Mo3ReS4Se4 [P3m1], at 4 GPa
functional: PBE+D3(BJ)
relative change in volume ΔV/V_0: -5.769 %

PbZrO2Se [P4/mmm], at 5 GPa
functional: DFT-PBEsol
relative change in volume ΔV/V_0: -4.287 %

Pb2CoZnS4 [P4/mmm], at 1 GPa
functional: DFT-PBEsol
relative change in volume ΔV/V_0: -2.147 %

MgZnO2 [P3m1], at 6 GPa
functional: DFT-PBEsol
relative change in volume ΔV/V_0: -4.094 %

Pb2TiSnO6 [I4mm], at 1.5 GPa
functional: DFT-PBE
relative change in volume ΔV/V_0: -2.954 %

Pd3In2PCl [R3m], at 7.5 GPa
functional: DFT-PBEsol
relative change in volume ΔV/V_0: -7.105 %

Hf2TiO6 [I4/mmm], at 8 GPa
functional: DFT-PBEsol
relative change in volume ΔV/V_0: -2.770 %

Mg2Br3I [P3m1], at 3 GPa
functional: PBE+D3(BJ)
relative change in volume ΔV/V_0: -10.31 %